Calculated properties

[LAK on r²SCAN geometries] amorphous In-Zn-O with In:Zn = 1:3, In atom (bonded to 6 O; to 5 O without the defect; 2.70 Å from the defect) at interstitial H (charge -1; as a hydroxyl; nearest metals In at 2.6 Å, Zn at 2.7 Å, In at 2.7 Å, Zn at 2.9 Å and Zn at 2.9 Å) (remark: such values missed their lab check, which had only other elements; a learned potential made the glass; it may ionize in a larger cell; metals trap two of the electrons, and in HSE06 such forms are almost never as stable as charge +1; includes a lasting rearrangement of the glass; the sign means little, as η is near 1): ¹¹⁵In quadrupolar coupling constant C_Q = -178 MHz
[HSE06 ΔSCF on r²SCAN geometries] amorphous Ga-Zn-O with Ga:Zn = 1:5, Zn atom (neighbours O at 1.96, 1.96, 2.03 and 2.14 Å; nearest metal Zn at 2.88 Å), defect-free, quenched sample 7 (remark: not checked against measurements; a learned potential made the glass): XPS chemical shift ΔEb of the Zn 2p level relative to its mean in the defect-free film = 0.18 eV
[GGA-PBEsol] perovskite cell of 8 SrTiO3 units with co-substitution of 2 Sr by Bi and 2 Ti by Sc, one quasi-random cell, stress-free, space group Cc (remark: not checked against measurements): computed electronic band gap = 2.44 eV
[PBE0-D4//rev-vdW-DF2] solid Dy(hfac)3(C4H6N2)2 (C4H6N2 has SMILES Cn1ccnc1), molecular crystal, space group C2/c, 2 formula units per primitive cell, an ordered model of a disordered crystal (remark: the same calculation in rev-vdW-DF2 missed its lab check on differences between like compounds; melting and decomposition are ignored; this method overstates metal-organics' vapor pressures, on average over tenfold; the volume may be wrong, to judge by measurements; a very soft mode may overstate the entropy and pressure): log10 VP (Pa, 25 °C) = -1.7, log10 VP (Pa, 75 °C) = 1.8, log10 VP (Pa, 125 °C) = 4.4, log10 VP (Pa, 175 °C) = 6.5, temperature for a sublimation pressure of 1 Torr = 353 K
[harmonic transition-state theory on RPBE//rev-vdW-DF2] reaction Al(CH3)3* → Al(CH3)2* + CH3* on Al-terminated RuAl(100) precovered with 1.2 (EtCp) per nm², 1.61 nm² cell (remark: the barrier may be too high, as the path starts above the reactants' lowest state; the saddle has no imaginary mode on a rigid slab; the layer rearranges into a higher form than its reference, and a lower one may exist; the search may have missed a lower arrangement of the layer; may be too fast, as any rise to the separated fragments isn't counted): log10 k_fwd (s⁻¹) at 200 °C = 5.5, log10 k_fwd (s⁻¹) at 300 °C = 6.8, log10 k_fwd (s⁻¹) at 400 °C = 7.7, log10(sr) at 300 °C, with sr the reactive sticking coefficient without blocking by the layer = -11.4
[HSE06 ΔSCF on r²SCAN+rVV10 geometries] bare GaN(10-10), surface Ga atom (bonded to 3 N, and to Cl of the adsorbate; level with the adsorbate-free surface's top heavy atom; one of 2 alike) beside intact adsorbed TiCl4, coverage 1.01 per nm² (remark: its lab check passed, but had no case like this; partly dissociated, with a bond stretched by over 18%; its calibration, in a metal, may not carry over): Ga 2p3/2 BE (vs. E_vac of the adsorbate-free surface, one-point calibration to experiment) = 1121.88 eV
[r2SCAN meta-GGA] amorphous In-Zn oxide (In:Zn = 5:1), In atom (bonded to 5 O; 3.60 Å from the defect) at an O vacancy (charge +2; the missing O was bonded to 2 In and 1 Zn; nearest metals Zn at 2.3 Å, In at 2.3 Å, In at 2.5 Å, Zn at 3.0 Å and Zn at 3.1 Å) (remark: such values missed their lab check, which had only other elements; a learned potential made the glass; the sign means little, as η is near 1): ¹¹⁵In quadrupolar coupling constant C_Q = 207 MHz, asymmetry parameter of the nuclear quadrupole interaction = 0.98
[r²SCAN+rVV10//rev-vdW-DF2] dissociation of adsorbed cyclo[CH(SiH)CHCHCHCH] into adsorbed Cp and adsorbed SiH on Mo/Si-terminated tetragonal MoSi2(110) (remark: not checked against measurements): surface reaction energy ΔE, each adsorbate in its own cell = -0.02 eV